Computed values

Task: estimate the r²SCAN result for the Nb_Zr defect in ferroelectric orthorhombic zirconia.
Answer: nearest-neighbour distance d_NN of Nb (neighbour: O), charge -1 2.11 Å and Nb dopant offset from the lattice site at q = -1 0.05 Å